r2SCAN shifted to the HSE06 gap gives CsSr2TaO5 [Immm] a real part of the refractive index for E ∥ a at 589 nm of 1.93, a refractive index n along [010] at λ = 589 nm of 1.95 and a refractive index n_c at 589 nm of 2.01. r2SCAN gives Ir₃TiSc₂ [P4/mmm, #123] a bare conduction-electron plasma energy E_p of 4.51 eV, an unscreened plasma energy (minimum over polarisation directions) of 3.01 eV, a lowest bulk plasmon energy of 13.27 eV, a plasmonic quality factor −ε_1/ε_2 at 633 nm of 0.08, a solar-weighted absorptance of an optically thick sample of 43 % and a visible transmittance T_vis at a film thickness of 10 nm of 25 %.